r2SCAN+rVV10 predicts that a neutral Sr interstitial in SrPdF6 (R-3) (32-atom cell, from the pure elements) has a defect formation energy of -7.28 eV.

DFT-HSE06 predicts that a neutral Zr interstitial in Zr2Cu2Ga3 (P21/m) (28-atom cell, from the pure elements) (remark: doubtful: it includes the strain energy of another functional's geometry) has a defect formation energy of 3.34 eV.

MACE-MPA-0 (machine-learned potential) predicts that the neutral Ga vacancy (V_{Ga}) (site 5 of 5) in monoclinic ordered GaP₀.₈Sb₀.₂ (Cm, monoclinic) (vs. pure elements, 30 atoms/cell) has a defect formation energy of 2.52 eV.

DFT-r2SCAN gives neutral Mg on the Au site (Mg_{Au}) in tetragonal AgAuMg₂ (P4/mmm, tetragonal) (vs. pure elements, 32 atoms/cell) a defect formation energy of 1.12 eV.

WC predicts that neutral Mg on the Ba site (Mg_{Ba}) (13-fold site) in tetragonal Ba₄InMg (P4/mmm, tetragonal) (vs. pure elements, 24 atoms/cell) (remark: doubtful: it includes the strain energy of another functional's geometry) has a defect formation energy of 1.35 eV.

r2SCAN+SOC predicts that the neutral Ga vacancy (V_{Ga}) (next to 8 Ga and 4 Sc) in tetragonal CoGa₁₀NiSc₂ (P4/mmm, tetragonal) (vs. pure elements, 28 atoms/cell) has a defect formation energy of 1.03 eV.

DFT-HSE06 gives a neutral P vacancy (site 3 of 6) in Al7P6As (R3m) (56-atom cell, from the pure elements) (remark: doubtful: it includes the strain energy of another functional's geometry) a defect formation energy of 4.47 eV.

DFT-PBEsol gives a neutral Mg-on-Sn antisite in MgSc2Sn (P4/mmm) (32-atom cell, from the pure elements) a defect formation energy of 1.84 eV.

DFT-HSE06 predicts that a neutral Sn vacancy (3-fold site) in Y4Ni2InSn4 (P-1) (33-atom cell, from the pure elements) (remark: doubtful: it includes the strain energy of another functional's geometry) has a defect formation energy of 3.23 eV.

AM05 gives neutral Al on the Nb site (Al_{Nb}) in tetragonal Al₉NbTa₂ (I4/mmm, tetragonal) (vs. pure elements, 48 atoms/cell) (remark: doubtful: it includes the strain energy of another functional's geometry) a defect formation energy of 3.08 eV.

DFT-HSE06 predicts that the neutral Mg vacancy (V_{Mg}) (next to 10 Mg and 2 Sn) in hexagonal Mg₁₄NiSn (P-6m2, hexagonal) (vs. pure elements, 32 atoms/cell) (remark: doubtful: it includes the strain energy of another functional's geometry) has a defect formation energy of 0.79 eV.

r2SCAN+D3(BJ) gives the neutral Na vacancy (V_{Na}) (site 2 of 2) in rhombohedral BiI₆InNa₂ (R3, rhombohedral) (vs. pure elements, 40 atoms/cell) a defect formation energy of 2.86 eV.

PET-OMat-S (machine-learned potential) predicts that a neutral Ta vacancy (site 2 of 2) in TaNbAsP (Cc) (32-atom cell, from the pure elements) has a defect formation energy of 2.89 eV.

MACE-MPA-0+D3(BJ) (machine-learned potential) gives a neutral Ge vacancy in a sheet of AlGeTe3 (40-atom cell, from the pure elements) a defect formation energy of 0.70 eV.

DFT (LDA) predicts that the neutral Ni self-interstitial (Niᵢ) in tetragonal Bi₈Ni₃Y₄ (P-4m2, tetragonal) (vs. pure elements, 30 atoms/cell) (remark: doubtful: it includes the strain energy of another functional's geometry) has a defect formation energy of -0.08 eV.

r2SCAN+rVV10 gives neutral C on the N site (C_{N}) (site 3 of 3) in monoclinic CHf₆N₅ (P2/m, monoclinic) (vs. pure elements, 24 atoms/cell) (remark: doubtful: it includes the strain energy of another functional's geometry) a defect formation energy of 1.38 eV.

r2SCAN+D3(BJ) predicts that the neutral Ge vacancy (V_{Ge}) (site 1 of 2) in monoclinic Ge₂HfO₈Si (Pm, monoclinic) (vs. pure elements, 48 atoms/cell) has a defect formation energy of 12.33 eV.

DFT-PBEsol gives the neutral As vacancy (V_{As}) (next to 4 Al) in orthorhombic ordered Ga₀.₆Al₀.₄As₀.₆Sb₀.₄ (Imm2, orthorhombic) (vs. pure elements, 30 atoms/cell) a defect formation energy of 3.58 eV.

DFT-PBEsol gives a neutral Hf vacancy (14-fold site) in Hf3ZrMn2 (P4/mmm) (24-atom cell, from the pure elements) a defect formation energy of 4.61 eV.

r2SCAN+SOC predicts that neutral In on the Cu site (In_{Cu}) in trigonal Cu₂In₃Y₃ (P31m, trigonal) (vs. pure elements, 24 atoms/cell) has a defect formation energy of -0.02 eV.

DFT-r2SCAN predicts that neutral Cu on the Ru site (Cu_{Ru}) in tetragonal Al₄Co₂CuRu (I4/mmm, tetragonal) (vs. pure elements, 32 atoms/cell) has a defect formation energy of 1.14 eV.

DFT (LDA) gives neutral H at an interstitial site (Hᵢ) in orthorhombic AuIrLa₃ (Cmcm, orthorhombic) (vs. pure elements, 30 atoms/cell) (remark: doubtful: it includes the strain energy of another functional's geometry) a defect formation energy of -0.93 eV.

DFT-PBEsol predicts that neutral Cu on the Al site (Cu_{Al}) (next to 11 Al, 2 Cu and 2 Ru) in orthorhombic Al₈Cu₂IrRu (C222, orthorhombic) (vs. pure elements, 36 atoms/cell) has a defect formation energy of 1.00 eV.

DFT-PBEsol predicts that neutral B at an interstitial site (Bᵢ) in tetragonal Ga₆Sr (P4/mmm, tetragonal) (28-atom host supercell, Ga-rich regime) has a defect formation energy of 2.97 eV.

MACE-MPA-0 (machine-learned potential) predicts that the neutral Ti vacancy (V_{Ti}) (site 3 of 3) in trigonal CNTiW (P3, trigonal) (vs. pure elements, 36 atoms/cell) has a defect formation energy of 4.75 eV.

DFT-HSE06 predicts that the neutral N vacancy (V_{N}) (5-fold site) in orthorhombic Mg₃MnN₃ (Cmcm, orthorhombic) (vs. pure elements, 28 atoms/cell) has a defect formation energy of 2.02 eV.

BEEF-vdW gives the neutral Na vacancy (V_{Na}) in orthorhombic CsFH₂Na₂ (Immm, orthorhombic) (vs. pure elements, 30 atoms/cell) (remark: doubtful: it includes the strain energy of another functional's geometry) a defect formation energy of 2.76 eV.

DFT-r2SCAN predicts that the neutral Pt vacancy (V_{Pt}) (6-fold site) in monoclinic La₂PPd₂Pt₆ (Cm, monoclinic) (vs. pure elements, 33 atoms/cell) has a defect formation energy of 1.14 eV.

DFT (LDA) predicts that neutral Li at an interstitial site (Liᵢ) in rhombohedral Al₂Ga₅P₇ (R3m, rhombohedral) (vs. pure elements, 42 atoms/cell) (remark: doubtful: it includes the strain energy of another functional's geometry) has a defect formation energy of 0.40 eV.

DFT-r2SCAN predicts that a neutral Sb vacancy (3-fold site) in Ca3Cu2Mn2Sb4 (P-3m1) (33-atom cell, from the pure elements) has a defect formation energy of 4.05 eV.

LAK gives a neutral Si vacancy (site 1 of 5) in Sn3Si5C2Ge6 (P1) (32-atom cell, from the pure elements) (remark: doubtful: it includes the strain energy of another functional's geometry) a defect formation energy of 0.34 eV.

r2SCAN+SOC gives the neutral Mo vacancy (V_{Mo}) in tetragonal ordered W₀.₅Mo₀.₅Pt (P4/mmm, tetragonal) (vs. pure elements, 32 atoms/cell) (remark: doubtful: it includes the strain energy of another functional's geometry) a defect formation energy of 1.63 eV.